Computed values

r2SCAN+rVV10 on rev-vdW-DF2 geometries gives an ordered monolayer of the thiol C10H5F17S (R-SH → RS* + ½ H2, R = 1H,1H,2H,2H-perfluorodecyl) on Re(0001) (clean surface) (2.54 molecules per nm², 1 per cell) (remark: this kind of calculation missed its lab check; such changes were mostly too negative) a ΔΦ of -0.81 eV.